Compound; Symmetry; System; Functional; Elastic tensor component C33 [GPa]; Elastic tensor component C44 [GPa]; Poisson's ratio from the Hill-averaged bulk and shear moduli; Speed of sound (longitudinal, polycrystalline) [km/s]; Shear sound speed (polycrystalline) [km/s]; θD from the mean sound velocity [K]
GaAl2As3; P3m1; on the lattice of GaAl2P3; PBEsol; 187.4; 34.53; 0.344; 5.954; 2.906; 355.9